DFT results

With DFT-r2SCAN, we obtain for Mo substituting for Ti at the (113) twin boundary in C54 TiSi2 (substituting for Ti 1.2 Å from the boundary plane, one solute atom per 0.72 nm², with a the shortest axis and c the longest) (remark: not checked against measurements) an energy change on moving the solute from a substitutional site in bulk TiSi2 to the segregation site of -0.04 eV.

With DFT-r2SCAN, we obtain for substitutional Mg_Ti at the coincidence-site interface of C54-structure TiSi2(001) with 3C-SiC(111) terminated by Si (substituting for Ti 0.8 Å from the interface plane, one solute atom per 0.59 nm², matched at 3:7 surface cells, rotated by 10.7°, SiC strained by 1.6% and 1%, with a the shortest axis and c the longest) (remark: not checked against measurements; an idealized interface, with no sites tried inside the SiC) an energy change on moving the solute from a substitutional site in bulk TiSi2 to the segregation site of -1.23 eV.

Calculations on S-for-Ti substitutional defect at the coincidence heterointerface between C54 TiSi2(001) and N-terminated wurtzite AlN(000-1) (substituting on the most open Ti site, one solute atom per 0.79 nm², matched at 4:9 surface cells, rotated by 0.1°, AlN strained by 2.5% and 1.9%, with a the shortest axis and c the longest) with DFT-r2SCAN (remark: not checked against measurements; an idealized interface, with no sites tried inside the AlN; the solute relaxes over 1 Å off that site) yield an energy change on moving the solute from a substitutional site in bulk TiSi2 to the segregation site of -2.14 eV.

With DFT-r2SCAN, we obtain for substitutional Sb on a Si site at the C54 TiSi2(001)/bcc Ta(110) coincidence interface (substituting for Si 3.1 Å from the interface plane, one solute atom per 1.18 nm², matched at 6:15 surface cells, rotated by 10.7°, Ta strained by 1.6% and 0.2%, with a the shortest axis and c the longest) (remark: not checked against measurements; an idealized interface, with no sites tried inside the Ta) an energy change on moving the solute from a substitutional site in bulk TiSi2 to the segregation site of -0.43 eV.

With DFT-r2SCAN, we obtain for Ta_Ti at the coherent C54-TiSi2(001)/O-terminated SiO2(0001) (α-quartz) interface (substituting for Ti 1.3 Å from the interface plane, one solute atom per 0.59 nm², matched at 1:1 surface cells, rotated by 0.1°, SiO2 strained by -2.9% and -3.4%, with a the shortest axis and c the longest) (remark: not checked against measurements; an idealized interface, with no sites tried inside the SiO2) an energy change on moving the solute from a substitutional site in bulk TiSi2 to the segregation site of 0.55 eV.